Simulation summary

compound, symmetry, system, method, remark, CQ(⁹¹Zr) [MHz]
monoclinic ZrO2, P21/c, "carbon-carbon pair (CO–CO), charge -1, spin 1/2, on the O site with 4 Zr at a mean 2.21 Å and the O site with 3 Zr at a mean 2.09 Å, about C1 symmetry, nucleus: Zr with 6 O at 2.03 to 2.51 Å and 1 C at 2.26 Å, 2.26 Å from the atom with the most spin", r²SCAN on HSE06 geometries, not checked against measurements; this charge is never the stable one, 38.5